Computed values

With DFT (PBEsol), we obtain for the (0001) surface of Mg2In7 in P-31m, #162 (14.4 Å slab) an E_surf of 0.5 J m⁻². Calculations on the (100) surface of NiTi in Pnma, #62 (10.2 Å slab) with PET-OMat-S (machine-learned potential) yield an E_surf of 2.1 J m⁻². With r2SCAN meta-GGA, we obtain for the (110) surface of Mg4ScRh5 in P4/mmm, #123 (6.6 Å slab) an E_surf of 1.8 J m⁻². Calculations on the (001) surface of SrGeSe3 in C2/m (14.1 Å film) with DFT (PBEsol) yield an E_surf of 0.2 J m⁻². With AM05, we obtain for the (100) surface of Pb6S5Te in C2/m, #12 (10.4 Å slab) (remark: doubtful: it includes the strain energy of another functional's geometry) an E_surf of 0.4 J m⁻². Calculations on the (100) surface of Na2TlPO4 in I-42m, #121 (5.6 Å slab) with PBEsol+D3(BJ) (remark: doubtful: it includes the strain energy of another functional's geometry) yield an E_surf of 0.7 J m⁻². Calculations on the (110) surface of GeTe2 in I-42d, #122 (6.2 Å slab) with HSE12 (remark: doubtful: it includes the strain energy of another functional's geometry) yield an E_surf of 0.3 J m⁻². Calculations on the (010) surface of LaCrOSe2 in C2/m, #12 (5.8 Å slab) with r2SCAN meta-GGA yield an E_surf of 1.0 J m⁻². With SCAN+rVV10, we obtain for the (311) surface of Ni3Si in Pm-3m (7.3 Å film) (remark: doubtful: it includes the strain energy of another functional's geometry) an E_surf of 2.9 J m⁻². Calculations on the (100) surface of AlSiP3 in Pnma, #62 (11.7 Å slab) with MACE-MPA-0 (machine-learned potential) (remark: doubtful: the cells may differ in a second way, such as a distortion that only some of them made, so their differences needn't come from the stated change) yield an E_surf of 0.5 J m⁻². Calculations on the (010) surface of Ba2PtAs2 in C2/m, #12 (8.5 Å slab) with r2SCAN meta-GGA yield an E_surf of 0.7 J m⁻². Calculations on the (001) surface of Hf2NiC in Cmcm, #63 (5.1 Å slab) with vdW-DF3-opt2 (remark: doubtful: it includes the strain energy of another functional's geometry) yield an E_surf of 2.9 J m⁻². With MACE-MPA-0 (machine-learned potential), we obtain for the (100) surface of Hf6CN5 in C2/m, #12 (20.3 Å slab) an E_surf of 1.3 J m⁻². Calculations on the (101) surface of Hf5Fe4Pd in P4/mmm, #123 (9.1 Å slab) with PET-OMat-S (machine-learned potential) yield an E_surf of 2.3 J m⁻². Calculations on the (010) surface of IrAsTe in P2_1/c, #14 (12.3 Å slab) with PET-MAD-S 1.6 (machine-learned potential) yield an E_surf of 1.2 J m⁻². Calculations on the (110) surface of W2IrRh in P4/mmm, #123 (5.8 Å slab) with HSE06 hybrid DFT (remark: doubtful: it includes the strain energy of another functional's geometry) yield an E_surf of 3.7 J m⁻².